Simulation summary

SeSnTe2Tl4 (I4cm, tetragonal) by DFT (r2SCAN) -> formation energy -0.37 eV/atom
Be2Cl6Mg (C2/c, monoclinic) by r²SCAN+rVV10 -> formation energy -1.84 eV/atom
Li4MoO5 (P-1) by DFT (r2SCAN) -> total magnetic moment per atom 0.00 μB per atom
ScMoB3 (Cmcm) by DFT (PBEsol) -> average volume per atom 9.8 Å3/atom